{"formula": "Ta3W13", "sg": "Pm-3m", "xc": "r²SCAN", "shear modulus G [GPa]": 141, "modulus of elasticity [GPa]": 365}
{"formula": "monoclinic NaSmCoWO6", "sg": "P2_1, no. 4", "xc": "r²SCAN+rVV10", "shear modulus G [GPa]": 64, "modulus of elasticity [GPa]": 169}
{"formula": "hexagonal LaTaSi3", "sg": "P6_3/mmc, no. 194", "xc": "r²SCAN", "shear modulus G [GPa]": 83, "modulus of elasticity [GPa]": 204}
{"formula": "CoIr", "sg": "I41/amd", "xc": "r²SCAN", "shear modulus G [GPa]": 128, "modulus of elasticity [GPa]": 332}
{"formula": "tetragonal Co4Ga3Ge", "sg": "P4/mmm, no. 123", "xc": "r²SCAN", "shear modulus G [GPa]": 70, "modulus of elasticity [GPa]": 186}
{"formula": "trigonal Hf2IrN2", "sg": "P-3m1, no. 164", "xc": "r²SCAN", "shear modulus G [GPa]": 49, "modulus of elasticity [GPa]": 135}
{"formula": "La2Ir3Sn5", "sg": "Ibam", "xc": "r²SCAN", "shear modulus G [GPa]": 40, "modulus of elasticity [GPa]": 108}
{"formula": "triclinic NaTbP2S6", "sg": "P-1, no. 2", "xc": "r²SCAN", "shear modulus G [GPa]": 17, "modulus of elasticity [GPa]": 42}
{"formula": "orthorhombic Sc2AlSe", "sg": "Cmcm, no. 63", "xc": "r²SCAN", "shear modulus G [GPa]": 45, "modulus of elasticity [GPa]": 113}
{"formula": "rhombohedral TcFe12", "sg": "R-3, no. 148", "xc": "r²SCAN", "shear modulus G [GPa]": 63, "modulus of elasticity [GPa]": 168}
{"formula": "hexagonal Zr9W4B", "sg": "P6_3/mmc, no. 194", "xc": "r²SCAN", "shear modulus G [GPa]": 55, "modulus of elasticity [GPa]": 146}
{"formula": "rhombohedral GdAg3Te3", "sg": "R-3, no. 148", "xc": "r²SCAN+rVV10", "shear modulus G [GPa]": 17, "modulus of elasticity [GPa]": 44}
{"formula": "cubic GaHf3N4", "sg": "Pm-3m, no. 221", "xc": "r²SCAN+rVV10", "shear modulus G [GPa]": 132, "modulus of elasticity [GPa]": 337}
{"formula": "tetragonal Pt4Ag5", "sg": "I4/mmm, no. 139", "xc": "r²SCAN", "shear modulus G [GPa]": 44, "modulus of elasticity [GPa]": 122}
{"formula": "triclinic Ga7Ti8VF48", "sg": "P-1, no. 2", "xc": "r²SCAN+U", "shear modulus G [GPa]": 32, "modulus of elasticity [GPa]": 70}
{"formula": "HoCoNi", "sg": "Imma", "xc": "r²SCAN", "shear modulus G [GPa]": 38, "modulus of elasticity [GPa]": 104}